Relaxed structures from a DFT study of C on Si's site at the Si core of the basal 30° Shockley partial in SiC (P63mc)

They can include metastable forms and reference structures, such as a clean host or a free molecule. Learned potentials proposed many of the starting structures, and made any amorphous part.

The defect in the dipole's cell (C449Si447, charge +2), relaxed in r2SCAN:
896
Lattice="19.1785 -20.1684 -0.681 18.2296 20.1684 0.7312 0 0 12.3107" pbc="T T T"
C 20.743 -0.306 0.025
Si 11.871 0.264 0.049
Si 17.153 0.313 0.037
Si 20.834 -2.195 0.14
C 15.404 -0.33 0.091
C 17.264 -17.957 0.186
Si 20.834 -17.332 0.192
C 20.885 -15.442 0.246
C 20.906 -5.346 0.246
Si 19.111 -4.726 0.232
C 19.069 -2.829 0.163
C 24.494 -2.745 0.194
Si 15.497 -2.219 0.196
Si 26.297 -2.11 0.225
C 15.55 -15.434 0.281
Si 19.114 -14.807 0.257
C 19.14 -12.912 0.289
C 24.501 -12.926 0.313
Si 15.587 -12.286 0.323
Si 20.927 -12.288 0.29
C 15.592 -10.404 0.325
C 20.933 -10.396 0.303
Si 17.37 -9.77 0.302
Si 22.715 -9.762 0.324
C 17.363 -7.878 0.286
C 22.709 -7.856 0.319
Si 15.583 -7.261 0.3
Si 20.921 -7.241 0.286
C 15.566 -5.376 0.273
Si 13.784 -4.756 0.313
Si 24.497 -4.678 0.281
C 13.748 -2.863 0.277
Si 10.251 -2.318 0.338
C 13.805 -12.906 0.363
C 10.256 -10.399 0.428
C 26.288 -10.402 0.384
Si 12.036 -9.776 0.376
Si 28.072 -9.771 0.449
C 12.033 -7.896 0.357
Si 10.253 -7.286 0.418
Si 26.287 -7.218 0.392
C 10.25 -5.416 0.422
C 26.289 -5.3 0.36
C 28.068 -7.854 0.474
Si 8.479 -4.785 0.496
Si 29.885 -4.691 0.527
C 8.487 -2.907 0.535
C 31.662 -5.338 0.588
C 29.909 -2.763 0.575
Si 4.996 -2.222 0.649
Si 8.666 0.247 0.592
C 3.216 -2.844 0.663
Si 31.732 -2.189 0.671
C 5.069 -0.328 0.747
C 31.798 -0.289 0.806
Si 3.321 0.312 0.774
Si 35.411 0.323 0.828
Si 30.07 0.394 0.876
C 3.422 2.203 0.871
Si 7.05 2.786 0.937
C 8.847 2.114 0.989
C 30.199 2.248 1.015
Si 33.742 2.85 0.954
C 7.09 4.685 0.995
Si 5.303 5.337 0.963
Si 7.112 7.858 1.04
Si 28.484 2.898 1.14
Si 10.699 5.295 1.122
Si 32.022 5.379 1.065
C 10.691 7.212 1.123
C 28.464 4.756 1.152
Si 26.703 5.409 1.247
C 26.708 7.281 1.235
Si 12.473 7.852 1.206
Si 28.484 7.901 1.172
C 12.464 9.755 1.214
Si 24.926 10.399 1.228
C 24.928 12.278 1.224
Si 12.469 12.925 1.244
C 24.999 2.274 1.338
C 12.499 4.684 1.26
C 23.186 4.754 1.33
Si 16.078 5.351 1.33
Si 21.401 5.378 1.347
C 16.054 7.247 1.284
C 21.386 7.265 1.312
Si 17.827 7.878 1.306
Si 23.154 7.895 1.287
C 17.817 9.767 1.293
C 23.151 9.772 1.266
Si 14.247 10.391 1.26
Si 19.595 10.401 1.293
C 14.249 12.296 1.279
C 19.601 12.294 1.299
Si 17.825 12.916 1.306
Si 23.157 12.909 1.27
C 17.848 14.807 1.336
C 23.172 14.791 1.3
Si 16.078 15.438 1.333
Si 21.408 15.431 1.335
C 14.345 2.189 1.425
C 19.715 2.217 1.434
Si 12.526 2.785 1.356
Si 17.92 2.839 1.431
Si 23.212 2.878 1.385
C 17.869 4.727 1.362
C 16.122 17.336 1.391
Si 17.917 17.964 1.411
C 23.431 -0.284 1.53
Si 19.82 0.324 1.541
Si 25.155 0.417 1.454
C 17.989 19.86 1.489
C 18.074 -0.32 1.579
Si 14.457 0.298 1.603
C 19.926 -17.959 1.716
Si 18.166 -17.327 1.733
C 16.403 -2.845 1.734
C 21.758 -2.81 1.698
Si 18.159 -2.209 1.689
Si 23.531 -2.175 1.697
C 12.668 -0.352 1.696
C 18.212 -15.439 1.79
Si 16.448 -14.802 1.82
Si 21.792 -14.815 1.795
C 21.818 -12.915 1.827
Si 18.253 -12.288 1.833
Si 23.607 -12.294 1.85
C 18.26 -10.4 1.839
Si 20.04 -9.766 1.838
C 14.694 -7.883 1.848
C 20.033 -7.869 1.825
Si 18.249 -7.251 1.817
C 18.231 -5.362 1.782
C 23.594 -5.321 1.816
Si 16.445 -4.738 1.794
Si 21.792 -4.713 1.777
C 27.208 -2.733 1.837
Si 12.831 -2.234 1.809
C 16.47 -12.912 1.853
Si 12.921 -12.279 1.911
C 12.924 -10.404 1.906
C 23.61 -10.395 1.868
Si 14.702 -9.772 1.867
Si 25.394 -9.763 1.913
C 25.39 -7.847 1.92
Si 12.914 -7.266 1.884
Si 23.602 -7.228 1.859
C 12.896 -5.381 1.868
Si 11.115 -4.758 1.944
Si 27.191 -4.673 1.907
Si 9.364 -9.776 1.975
C 9.362 -7.902 1.962
Si 7.589 -7.276 2.022
Si 28.968 -7.227 2.029
C 7.597 -5.402 2.045
C 28.976 -5.31 2.042
C 11.07 -2.833 1.951
Si 5.837 -4.75 2.104
Si 32.576 -4.72 2.15
Si 7.665 -2.259 2.117
Si 29.025 -2.176 2.129
C 5.874 -2.857 2.162
C 32.614 -2.816 2.209
Si 2.344 -2.208 2.212
C 7.825 -0.368 2.195
Si 34.422 -2.201 2.253
C 2.411 -0.313 2.29
C 34.489 -0.304 2.347
Si 0.66 0.32 2.31
Si 6.023 0.287 2.276
C 29.16 -0.269 2.381
Si 32.735 0.337 2.376
C 6.123 2.174 2.443
Si 4.343 2.819 2.428
C 32.833 2.22 2.484
C 4.393 4.713 2.486
Si 9.781 2.726 2.62
Si 31.098 2.875 2.562
C 9.792 4.645 2.625
C 31.119 4.749 2.608
Si 8.001 5.308 2.559
C 8.008 7.222 2.584
C 27.589 2.328 2.713
Si 29.363 5.399 2.686
C 29.369 7.274 2.696
Si 9.793 7.847 2.652
C 9.788 9.756 2.678
Si 11.57 10.391 2.744
Si 27.609 0.535 2.751
C 25.824 4.79 2.811
Si 13.396 5.329 2.8
C 13.376 7.232 2.76
C 24.043 7.281 2.826
Si 15.154 7.867 2.811
Si 20.492 7.888 2.849
Si 25.815 7.904 2.78
C 15.143 9.762 2.806
C 20.485 9.771 2.831
C 25.816 9.773 2.759
Si 16.924 10.396 2.829
Si 22.261 10.403 2.81
C 11.569 12.304 2.768
C 16.928 12.294 2.84
C 22.266 12.29 2.811
Si 15.15 12.916 2.827
Si 20.494 12.916 2.838
C 11.61 2.135 2.898
C 22.363 2.232 2.94
Si 25.82 2.937 2.855
C 15.194 4.714 2.87
C 20.531 4.737 2.898
Si 18.744 5.363 2.894
Si 24.046 5.404 2.855
C 18.722 7.256 2.852
C 15.171 14.812 2.856
C 20.513 14.802 2.868
Si 18.746 15.436 2.884
C 18.788 17.331 2.94
C 17.044 2.206 2.98
Si 15.242 2.824 2.953
Si 20.575 2.851 2.96
C 15.412 -0.334 3.135
C 20.727 -0.31 3.092
C 26.045 -0.268 3.07
Si 17.157 0.311 3.092
Si 22.47 0.343 3.053
C 19.064 -2.831 3.24
Si 20.826 -2.199 3.216
C 17.261 -17.957 3.26
Si 20.834 -17.333 3.267
C 20.885 -15.442 3.324
Si 19.114 -14.808 3.334
C 15.567 -5.376 3.347
C 20.903 -5.349 3.321
Si 19.109 -4.728 3.309
C 13.748 -2.867 3.334
C 24.453 -2.79 3.275
Si 15.497 -2.222 3.26
Si 26.232 -2.165 3.313
Si 11.795 0.254 3.297
C 15.547 -15.434 3.356
C 13.803 -12.905 3.439
C 19.14 -12.913 3.367
C 24.499 -12.923 3.391
Si 15.586 -12.286 3.399
Si 20.926 -12.289 3.367
C 15.592 -10.404 3.399
C 20.933 -10.396 3.38
Si 17.37 -9.771 3.379
Si 22.715 -9.763 3.4
C 12.034 -7.895 3.434
C 17.364 -7.878 3.361
C 22.709 -7.858 3.394
Si 15.584 -7.261 3.377
Si 20.92 -7.243 3.362
C 26.283 -5.302 3.438
Si 13.785 -4.758 3.385
Si 24.479 -4.699 3.361
C 10.257 -10.396 3.504
C 26.289 -10.403 3.461
Si 12.037 -9.775 3.452
Si 28.072 -9.771 3.527
Si 10.253 -7.287 3.486
Si 26.286 -7.22 3.469
C 10.249 -5.418 3.493
C 28.069 -7.853 3.55
Si 8.476 -4.791 3.585
Si 29.891 -4.701 3.616
C 8.475 -2.918 3.646
Si 10.231 -2.317 3.599
C 31.667 -5.343 3.667
C 3.216 -2.844 3.734
C 29.923 -2.788 3.674
Si 4.997 -2.221 3.718
Si 31.74 -2.192 3.759
C 5.078 -0.327 3.791
Si 3.324 0.312 3.831
Si 8.594 0.261 3.841
C 31.828 -0.292 3.903
Si 35.408 0.323 3.902
C 3.424 2.202 3.945
Si 30.101 0.373 3.994
Si 7.036 2.802 4.022
Si 33.739 2.85 4.03
Si 5.3 5.342 4.041
C 8.812 2.138 4.085
C 30.194 2.249 4.097
C 7.082 4.695 4.074
Si 32.019 5.38 4.143
Si 7.112 7.858 4.117
C 10.22 -0.507 4.161
Si 28.477 2.946 4.248
C 28.476 4.799 4.242
Si 10.701 5.296 4.197
C 10.691 7.212 4.2
Si 28.484 7.904 4.249
C 12.505 4.688 4.331
Si 26.704 5.425 4.329
C 26.707 7.294 4.313
Si 12.473 7.851 4.283
C 12.465 9.755 4.292
C 23.149 9.777 4.345
Si 14.248 10.39 4.338
Si 24.926 10.401 4.306
C 24.929 12.28 4.3
Si 12.471 12.923 4.322
Si 23.157 12.91 4.345
C 24.989 2.259 4.409
Si 12.539 2.795 4.427
C 17.868 4.725 4.44
C 23.18 4.756 4.408
Si 16.076 5.349 4.408
Si 21.399 5.379 4.426
C 16.053 7.246 4.362
C 21.384 7.267 4.39
Si 17.827 7.878 4.384
Si 23.15 7.902 4.366
C 17.817 9.767 4.37
Si 19.595 10.401 4.371
C 14.251 12.294 4.357
C 19.601 12.294 4.377
Si 17.825 12.916 4.384
C 17.847 14.807 4.414
C 23.172 14.792 4.373
Si 16.077 15.439 4.41
Si 21.408 15.432 4.41
C 14.363 2.191 4.498
C 19.711 2.215 4.514
Si 17.917 2.836 4.51
Si 23.211 2.875 4.462
C 16.121 17.337 4.466
Si 17.916 17.964 4.487
C 23.354 -0.294 4.608
Si 19.808 0.321 4.619
Si 25.072 0.373 4.555
C 17.986 19.86 4.565
C 18.056 -0.32 4.658
Si 14.543 0.297 4.666
C 19.927 -17.96 4.792
Si 18.165 -17.329 4.81
C 16.391 -2.842 4.812
C 21.738 -2.821 4.776
Si 18.15 -2.209 4.767
Si 23.501 -2.183 4.775
C 12.853 -0.367 4.753
C 18.211 -15.44 4.867
Si 16.446 -14.803 4.898
Si 21.789 -14.811 4.873
C 16.467 -12.912 4.93
C 21.816 -12.913 4.905
Si 18.252 -12.288 4.911
Si 23.606 -12.295 4.928
C 18.259 -10.401 4.917
C 23.61 -10.395 4.947
Si 14.708 -9.776 4.944
Si 20.039 -9.767 4.916
C 14.707 -7.894 4.925
C 20.032 -7.87 4.903
Si 18.248 -7.252 4.895
Si 23.598 -7.235 4.938
C 12.93 -5.42 4.946
C 18.227 -5.362 4.859
C 23.585 -5.336 4.897
Si 16.439 -4.737 4.872
Si 21.784 -4.72 4.855
C 27.194 -2.739 4.909
Si 12.877 -2.261 4.883
Si 12.924 -12.272 4.99
C 12.928 -10.399 4.984
Si 25.394 -9.764 4.991
C 9.366 -7.895 5.041
C 25.389 -7.848 4.998
Si 12.931 -7.286 4.962
Si 11.155 -4.838 5.019
Si 27.188 -4.673 4.987
C 11.171 -3.009 5.021
Si 9.366 -9.772 5.054
Si 7.588 -7.278 5.102
Si 28.967 -7.23 5.108
C 7.59 -5.407 5.125
C 28.974 -5.318 5.123
Si 5.828 -4.756 5.183
Si 32.58 -4.724 5.229
C 5.842 -2.87 5.242
Si 7.602 -2.252 5.199
Si 29.016 -2.159 5.213
C 32.625 -2.823 5.29
Si 2.35 -2.208 5.29
Si 34.427 -2.202 5.333
C 7.614 -0.358 5.295
C 2.428 -0.313 5.366
C 34.507 -0.305 5.426
Si 0.666 0.318 5.387
Si 5.927 0.303 5.367
C 29.143 -0.259 5.484
Si 32.762 0.335 5.457
C 6.099 2.188 5.524
Si 4.332 2.831 5.508
C 32.84 2.221 5.562
Si 31.1 2.873 5.636
C 4.386 4.721 5.564
Si 8.003 5.309 5.636
Si 9.8 2.739 5.687
C 9.798 4.652 5.702
C 31.122 4.752 5.686
C 8.008 7.222 5.662
Si 9.794 7.847 5.73
C 27.585 2.374 5.78
Si 29.372 5.424 5.766
C 13.375 7.229 5.839
C 29.374 7.292 5.777
C 9.787 9.756 5.756
C 25.816 9.779 5.838
Si 11.57 10.391 5.821
C 11.569 12.302 5.846
C 10.246 -0.516 5.901
Si 25.829 2.938 5.914
C 25.819 4.799 5.884
Si 13.394 5.325 5.882
Si 24.045 5.408 5.93
C 18.722 7.256 5.93
C 24.041 7.286 5.903
Si 15.154 7.866 5.889
Si 20.492 7.888 5.927
Si 25.814 7.91 5.858
C 15.143 9.76 5.884
C 20.486 9.772 5.909
Si 16.924 10.395 5.907
Si 22.261 10.405 5.889
C 16.929 12.293 5.918
C 22.267 12.292 5.889
Si 15.151 12.915 5.905
Si 20.494 12.917 5.916
C 15.174 14.81 5.934
C 20.514 14.804 5.946
C 11.641 2.154 5.957
C 22.362 2.23 6.021
Si 15.239 2.823 6.034
Si 20.576 2.851 6.039
C 15.193 4.713 5.951
C 20.53 4.737 5.977
Si 18.744 5.363 5.971
Si 18.747 15.437 5.962
C 18.79 17.333 6.017
C 25.945 -0.288 6.072
Si 22.449 0.337 6.134
Si 27.579 0.557 6.139
C 17.043 2.206 6.063
C 15.407 -0.33 6.247
C 20.712 -0.313 6.178
Si 11.872 0.264 6.204
Si 17.156 0.312 6.192
C 17.262 -17.958 6.34
Si 20.832 -17.332 6.347
C 19.058 -2.834 6.318
C 24.432 -2.802 6.348
Si 20.818 -2.202 6.295
C 15.547 -15.436 6.436
C 20.884 -15.442 6.401
Si 19.113 -14.808 6.412
C 19.139 -12.913 6.444
Si 20.925 -12.289 6.446
C 17.364 -7.878 6.441
Si 20.919 -7.245 6.441
C 15.566 -5.375 6.429
C 20.9 -5.353 6.401
Si 19.107 -4.73 6.387
Si 24.472 -4.703 6.437
C 13.748 -2.863 6.433
Si 15.498 -2.219 6.351
Si 26.203 -2.15 6.365
C 13.802 -12.905 6.519
C 24.501 -12.926 6.469
Si 15.585 -12.286 6.479
C 15.592 -10.404 6.48
C 20.932 -10.397 6.458
C 26.288 -10.403 6.539
Si 12.037 -9.774 6.532
Si 17.37 -9.771 6.458
Si 22.714 -9.764 6.479
C 12.034 -7.895 6.513
C 22.707 -7.861 6.474
Si 15.584 -7.26 6.455
Si 26.285 -7.219 6.548
C 26.28 -5.302 6.516
Si 13.785 -4.756 6.468
Si 10.251 -2.318 6.493
C 10.258 -10.396 6.585
Si 28.071 -9.771 6.605
C 28.068 -7.853 6.63
Si 10.254 -7.286 6.574
C 10.25 -5.416 6.578
C 31.669 -5.346 6.746
Si 8.479 -4.785 6.651
Si 29.894 -4.702 6.692
C 8.487 -2.907 6.691
C 29.932 -2.795 6.747
Si 8.667 0.247 6.747
C 3.215 -2.844 6.818
Si 4.996 -2.222 6.804
Si 31.748 -2.193 6.834
C 5.068 -0.328 6.902
Si 3.32 0.312 6.929
C 31.864 -0.295 6.977
Si 35.409 0.322 6.985
Si 30.14 0.353 7.05
C 3.421 2.202 7.026
C 8.847 2.114 7.144
Si 7.05 2.786 7.092
Si 33.74 2.847 7.109
Si 5.303 5.337 7.118
C 30.198 2.245 7.172
C 7.09 4.685 7.15
Si 32.018 5.379 7.221
Si 7.112 7.858 7.195
Si 28.483 2.977 7.298
C 28.486 4.823 7.32
Si 10.699 5.295 7.278
C 10.691 7.212 7.279
Si 28.486 7.903 7.331
C 12.5 4.684 7.415
Si 26.708 5.428 7.399
C 16.054 7.247 7.44
C 26.707 7.297 7.39
Si 12.473 7.852 7.361
Si 23.151 7.901 7.444
C 12.464 9.755 7.37
C 17.818 9.767 7.448
C 23.149 9.776 7.423
Si 14.248 10.39 7.416
Si 19.595 10.401 7.449
Si 24.926 10.4 7.386
C 14.251 12.293 7.434
C 24.928 12.279 7.38
Si 12.472 12.922 7.4
Si 23.157 12.909 7.426
C 25.001 2.252 7.483
Si 12.526 2.785 7.511
Si 23.222 2.871 7.537
C 17.869 4.726 7.519
C 23.184 4.754 7.484
Si 16.078 5.35 7.486
Si 21.402 5.377 7.504
C 21.385 7.265 7.468
Si 17.827 7.878 7.462
C 19.601 12.294 7.455
Si 17.825 12.916 7.462
C 17.848 14.807 7.491
C 23.172 14.791 7.455
Si 16.078 15.439 7.489
Si 21.408 15.432 7.49
C 16.121 17.337 7.547
Si 25.069 0.355 7.613
C 14.346 2.189 7.581
C 19.715 2.216 7.594
Si 17.921 2.838 7.589
Si 17.916 17.964 7.567
C 17.987 19.86 7.645
C 18.075 -0.321 7.742
C 23.351 -0.299 7.699
Si 19.819 0.322 7.705
Si 18.158 -2.21 7.848
Si 14.459 0.298 7.759
C 19.925 -17.959 7.871
Si 18.165 -17.328 7.889
C 18.212 -15.44 7.945
C 18.231 -5.363 7.94
Si 21.783 -4.72 7.934
C 16.402 -2.846 7.891
C 21.735 -2.823 7.856
Si 23.499 -2.187 7.852
C 12.669 -0.352 7.852
Si 16.447 -14.803 7.975
Si 21.792 -14.815 7.95
C 16.469 -12.913 8.008
C 21.818 -12.915 7.982
Si 18.253 -12.288 7.988
Si 23.606 -12.295 8.005
C 18.26 -10.401 7.995
C 23.609 -10.395 8.025
Si 14.702 -9.772 8.022
Si 20.04 -9.767 7.994
C 14.695 -7.882 8.003
C 20.033 -7.869 7.983
Si 12.914 -7.266 8.04
Si 18.25 -7.252 7.974
Si 23.598 -7.234 8.018
C 12.896 -5.381 8.024
C 23.584 -5.335 7.978
Si 16.445 -4.739 7.951
C 27.203 -2.721 7.973
Si 12.832 -2.235 7.965
Si 12.922 -12.277 8.07
C 12.926 -10.403 8.062
Si 9.364 -9.776 8.132
Si 25.394 -9.764 8.069
C 9.363 -7.903 8.118
C 25.388 -7.849 8.075
Si 11.115 -4.758 8.1
Si 27.19 -4.664 8.058
C 11.07 -2.833 8.107
Si 7.589 -7.276 8.179
Si 28.966 -7.227 8.186
C 7.597 -5.402 8.201
C 28.974 -5.312 8.202
Si 5.837 -4.75 8.26
Si 32.578 -4.722 8.309
C 5.874 -2.857 8.317
Si 7.665 -2.259 8.272
Si 29.041 -2.164 8.284
C 32.618 -2.82 8.375
Si 2.344 -2.208 8.368
Si 34.424 -2.202 8.415
C 7.824 -0.368 8.35
C 2.41 -0.313 8.445
Si 6.023 0.287 8.431
C 34.5 -0.306 8.516
Si 0.659 0.319 8.467
Si 32.748 0.332 8.548
Si 27.63 0.548 8.511
C 29.257 -0.289 8.591
C 6.123 2.174 8.598
C 32.841 2.218 8.644
Si 4.342 2.819 8.582
C 4.393 4.713 8.641
Si 31.103 2.869 8.706
Si 8.001 5.308 8.714
C 8.008 7.222 8.739
Si 9.781 2.726 8.775
C 9.792 4.645 8.781
C 31.123 4.748 8.767
Si 9.793 7.847 8.807
C 9.787 9.756 8.834
C 27.62 2.359 8.861
Si 29.368 5.405 8.854
C 13.376 7.232 8.916
C 29.371 7.28 8.866
Si 25.816 7.903 8.937
C 25.816 9.773 8.917
Si 11.569 10.391 8.899
C 11.568 12.303 8.924
Si 25.857 2.932 8.979
C 15.194 4.714 9.025
C 25.829 4.792 8.956
Si 13.396 5.329 8.956
Si 18.746 5.363 9.05
Si 24.053 5.402 9.004
C 18.723 7.256 9.008
C 24.044 7.28 8.979
Si 15.154 7.866 8.967
Si 20.493 7.887 9.005
C 15.143 9.761 8.962
C 20.486 9.771 8.987
Si 16.924 10.395 8.984
Si 22.261 10.403 8.968
C 16.929 12.293 8.996
C 22.267 12.29 8.968
Si 15.151 12.916 8.983
Si 20.494 12.916 8.994
C 15.172 14.811 9.013
C 20.513 14.802 9.024
Si 18.746 15.436 9.04
C 11.609 2.135 9.053
C 17.045 2.206 9.137
C 22.372 2.23 9.1
Si 15.242 2.824 9.109
Si 20.581 2.85 9.118
C 20.533 4.736 9.056
C 18.787 17.331 9.096
C 26.071 -0.25 9.165
Si 22.478 0.342 9.225
C 15.413 -0.334 9.292
C 20.733 -0.309 9.272
Si 17.159 0.311 9.252
C 17.264 -17.957 9.419
Si 20.834 -17.333 9.423
C 19.064 -2.83 9.402
C 24.453 -2.787 9.419
Si 15.497 -2.222 9.417
Si 20.828 -2.199 9.379
Si 26.23 -2.131 9.435
C 15.55 -15.435 9.514
C 20.885 -15.442 9.479
Si 19.114 -14.808 9.489
C 19.14 -12.913 9.522
C 24.499 -12.923 9.546
Si 20.926 -12.289 9.523
C 20.933 -10.396 9.536
Si 17.37 -9.771 9.535
C 17.364 -7.878 9.518
Si 15.584 -7.261 9.533
Si 20.92 -7.243 9.521
C 15.567 -5.376 9.504
C 20.903 -5.349 9.483
Si 13.785 -4.758 9.541
Si 19.109 -4.727 9.468
Si 24.48 -4.693 9.511
C 13.748 -2.867 9.49
Si 11.795 0.254 9.452
C 13.804 -12.906 9.597
Si 15.586 -12.286 9.555
C 15.592 -10.405 9.555
C 26.288 -10.403 9.617
Si 12.036 -9.776 9.608
Si 22.715 -9.762 9.558
C 12.033 -7.896 9.59
C 22.709 -7.857 9.555
Si 10.253 -7.287 9.642
Si 26.285 -7.218 9.623
C 10.249 -5.418 9.648
C 26.283 -5.3 9.589
C 10.256 -10.398 9.663
Si 28.071 -9.771 9.682
C 28.067 -7.854 9.706
Si 8.476 -4.791 9.74
C 31.664 -5.342 9.824
Si 29.887 -4.696 9.777
C 8.475 -2.918 9.801
C 29.916 -2.78 9.844
Si 10.23 -2.317 9.754
C 3.216 -2.844 9.89
Si 4.998 -2.222 9.873
Si 31.735 -2.189 9.922
C 5.078 -0.327 9.946
Si 3.325 0.312 9.987
Si 8.594 0.262 9.996
C 31.821 -0.292 10.09
Si 35.412 0.322 10.065
Si 30.083 0.381 10.135
C 3.424 2.202 10.101
C 8.812 2.138 10.241
Si 7.035 2.802 10.177
Si 33.742 2.849 10.187
C 7.082 4.695 10.23
Si 5.3 5.342 10.197
C 10.22 -0.507 10.316
C 30.216 2.244 10.255
Si 32.021 5.378 10.298
Si 7.112 7.858 10.273
Si 28.494 2.89 10.379
C 28.474 4.76 10.42
Si 10.701 5.296 10.352
C 10.691 7.212 10.355
Si 12.473 7.852 10.438
Si 28.484 7.901 10.411
C 12.464 9.755 10.448
C 25.018 2.271 10.55
C 12.505 4.688 10.486
Si 26.711 5.405 10.479
C 16.053 7.246 10.518
C 21.387 7.265 10.546
C 26.71 7.28 10.47
Si 17.827 7.877 10.539
Si 23.155 7.895 10.521
C 17.817 9.766 10.526
C 23.151 9.772 10.502
Si 14.247 10.391 10.493
Si 19.595 10.401 10.527
Si 24.926 10.399 10.462
C 14.249 12.295 10.512
C 19.601 12.293 10.533
C 24.929 12.279 10.456
Si 12.47 12.924 10.477
Si 17.825 12.916 10.54
Si 23.158 12.91 10.501
C 23.173 14.792 10.528
Si 12.539 2.795 10.582
Si 23.227 2.875 10.614
C 17.868 4.725 10.596
C 23.189 4.752 10.561
Si 16.076 5.349 10.564
Si 21.405 5.377 10.581
C 17.848 14.806 10.57
Si 16.078 15.438 10.567
Si 21.408 15.432 10.566
C 16.123 17.335 10.626
Si 17.917 17.963 10.645
Si 25.181 0.416 10.662
C 14.361 2.191 10.653
C 19.714 2.216 10.671
Si 17.918 2.836 10.667
C 17.989 19.859 10.726
C 18.059 -0.318 10.82
C 23.446 -0.28 10.791
Si 14.541 0.297 10.822
Si 19.814 0.323 10.784
C 19.929 -17.96 10.949
C 21.761 -2.809 10.936
Si 18.152 -2.208 10.925
Si 23.536 -2.171 10.93
C 12.852 -0.367 10.909
Si 18.167 -17.328 10.967
C 18.213 -15.44 11.023
Si 21.789 -14.811 11.029
C 18.228 -5.361 11.017
Si 16.44 -4.737 11.029
Si 21.793 -4.711 11.012
C 16.393 -2.841 10.97
C 27.185 -2.738 11.045
Si 12.877 -2.261 11.038
Si 16.449 -14.802 11.053
C 16.469 -12.912 11.086
C 21.817 -12.913 11.06
Si 12.922 -12.278 11.146
Si 18.253 -12.288 11.066
Si 23.606 -12.294 11.084
C 12.926 -10.403 11.14
C 18.26 -10.4 11.073
C 23.611 -10.395 11.103
Si 14.707 -9.778 11.1
Si 20.04 -9.766 11.072
Si 25.394 -9.762 11.147
C 14.705 -7.896 11.081
C 20.032 -7.868 11.06
Si 12.93 -7.287 11.117
Si 18.248 -7.251 11.052
Si 23.602 -7.226 11.097
C 12.93 -5.42 11.101
C 23.595 -5.319 11.058
Si 27.185 -4.671 11.135
Si 9.365 -9.773 11.209
C 9.365 -7.895 11.197
C 25.391 -7.845 11.153
Si 11.155 -4.838 11.174
C 11.17 -3.009 11.176
Si 7.588 -7.278 11.257
Si 28.965 -7.23 11.263
C 7.59 -5.407 11.281
C 28.969 -5.317 11.278
Si 5.828 -4.756 11.338
Si 32.579 -4.722 11.384
C 5.842 -2.87 11.397
C 32.622 -2.822 11.449
Si 7.602 -2.252 11.354
Si 2.351 -2.209 11.445
Si 28.963 -2.126 11.355
Si 34.425 -2.202 11.491
C 7.614 -0.358 11.45
C 2.43 -0.313 11.522
Si 0.669 0.318 11.544
Si 5.927 0.303 11.522
C 34.502 -0.305 11.591
C 28.916 -0.153 11.641
Si 32.754 0.336 11.616
C 6.099 2.188 11.679
C 32.844 2.221 11.723
Si 4.332 2.831 11.663
C 4.387 4.721 11.719
Si 9.8 2.739 11.843
Si 31.11 2.876 11.784
C 31.125 4.749 11.844
Si 8.003 5.309 11.791
C 8.008 7.222 11.817
C 27.619 0.577 11.943
C 27.597 2.088 11.933
C 9.798 4.652 11.858
Si 29.369 5.402 11.922
C 29.372 7.275 11.938
Si 9.794 7.847 11.885
C 9.787 9.756 11.911
C 25.847 4.752 12.039
Si 13.394 5.325 12.037
C 13.375 7.23 11.994
Si 15.153 7.866 12.045
Si 25.819 7.901 12.012
C 15.142 9.761 12.039
C 25.817 9.772 11.993
Si 11.569 10.391 11.977
Si 22.261 10.403 12.044
C 11.568 12.304 12.001
C 22.267 12.291 12.044
C 10.246 -0.516 12.056
C 11.64 2.154 12.113
Si 25.851 2.883 12.078
C 15.192 4.713 12.106
C 20.533 4.736 12.131
Si 18.746 5.363 12.126
Si 24.059 5.386 12.084
C 18.723 7.256 12.085
C 24.051 7.269 12.058
Si 20.493 7.887 12.082
C 20.486 9.771 12.064
Si 16.924 10.395 12.062
C 16.928 12.293 12.074
Si 15.15 12.916 12.06
Si 20.494 12.916 12.072
C 15.172 14.81 12.09
C 20.515 14.803 12.101
Si 18.748 15.437 12.117
C 17.041 2.207 12.217
C 22.374 2.233 12.172
Si 15.238 2.823 12.189
Si 20.581 2.851 12.192
C 18.792 17.332 12.174
C 26.323 -0.142 12.279
Si 22.491 0.346 12.289
